{"compound": "gas-phase reaction Ti(OEt)4 + H2O → Ti(OH)(OEt)3 + EtOH", "method": "PBE0-D3(BJ)", "remark": "not checked against measurements", "enthalpy of reaction at 298 K [kJ mol⁻¹]": 11.6, "reaction entropy at 298 K and 1 bar [J/(mol K)]": 17}
{"compound": "gas-phase reaction MoOCl4 + SiH(OSiH3)3 → MoH(OSi(OSiH3)3)Cl4", "system": "second reactant: a molecular model of a hydride; surface modeled: silica", "method": "r2SCAN-D4//ωB97X-D3(BJ) (ωB97X-V for some structures)", "remark": "not checked against measurements; a species has a lower, rearranged form", "ΔH_rxn at 298 K [kJ mol⁻¹]": -33.0}
{"compound": "gas-phase reaction LaCl3 + H2O → LaCl2(OH) + HCl", "method": "r2SCAN-D4//PBE0-D3(BJ)", "remark": "not checked against measurements", "enthalpy of reaction at 298 K [kJ mol⁻¹]": 42.3}
{"compound": "gas-phase reaction Hf(CH3O)(MeCp)2(CH3) + SiH3NHSiH3 → Hf(N(SiH3)2)(CH3O)(MeCp)(CH3) + MeCpH", "system": "second reactant: a molecular model of an imide bridge; surface modeled: silicon nitride; MeCpH: 1-methylcyclopentadiene", "method": "PW6B95-D3(BJ)//ωB97X-D3(BJ)", "remark": "not checked against measurements", "ΔH_rxn at 298 K [kJ mol⁻¹]": 48.5}